| compound | case | theory | remark | electron affinity (EA) [eV] |
|---|---|---|---|---|
| CdZnF4 | sheet, +2.4% uniaxial strain along a shortest lattice vector | DFT (PBEsol) | - | 4.8 |
| BiSbSnTe₄ | freestanding sheet, -1.5% biaxial strain in its plane | HSE06@PBE | doubtful | 3.9 |
| ordered GaSe₀.₅S₀.₅ | freestanding sheet | PBE0@PBE | - | 3.1 |
| Pb₂S₅Sc₂ | freestanding sheet | WC | - | 5.6 |
| germanium(II) selenide | freestanding sheet, -1.5% biaxial strain in its plane | HSE06 hybrid DFT | - | 3.1 |
| zirconium chloronitride | freestanding sheet | WC | - | 4.6 |
| SSeSn | freestanding sheet, +1.5% biaxial strain in its plane | r²SCAN+D3(BJ)-ATM | - | 5.3 |
| ordered W₀.₅Mo₀.₅O₃ | freestanding sheet, +1% biaxial strain in its plane | HSE06 hybrid DFT | doubtful | 7.2 |